Calculated properties

optB88-vdW//rev-vdW-DF2 predicts that the reaction H2* + Cl* → HCl* + H* on Al-terminated θ-CuAl2(001) precovered with 9.6 Cl per nm² (1.46 nm² cell) (remark: the same calculation in rev-vdW-DF2 missed its lab check on clean surfaces' barriers; the surface itself rearranges; an adsorbed state may be short-lived; the layer has a lower arrangement that the search missed; the barrier may be too high, as the path starts above the reactants' lowest state; may include a further rebuilding of the surface) has an Ea relative to separately adsorbed reactants of 1.65 eV.